Computed values

At the DFT-PBEsol level, the band of the symmetric B-Cl stretch of Cl bonded to B (mixed with the motion of the slab's own bonds; Si-B stretch of B bonded to two Cl and Si; one mode per cell) at the reacting site after the step BCl3(g) → BCl2* + Cl* (at the two atoms of one dimer (bare Si and bare Si)) on otherwise H-covered Si(001)-2×1 (2.4 nm² cell) (remark: the product may have lower forms) shows an average bond length for the stretching mode of 1.746 angstrom.
At the r2SCAN+rVV10 level, the band of the Si-O stretch of OH bonded to Si (mixed with the motion of the slab's own bonds; the higher in wavenumber of 2 such; one mode per cell) at the reacting site before the step O-H* + O-HfCl3* → (O)2HfCl2* + HCl (earlier: HfCl4 binds at O-H and loses Cl as HCl) on amorphous SiO<sub>2</sub> surface with 4.1 OH groups per nm² (1.5 nm² cell) (remark: one small patch, and a learned potential made the glass) shows an average bond length for the stretching mode of 1.590 angstrom, a longitudinal interatomic force constant (Cartesian IFC) of the bond of 32.8 eV/Å² and a relative contribution of the named vibration to the band of 52 %.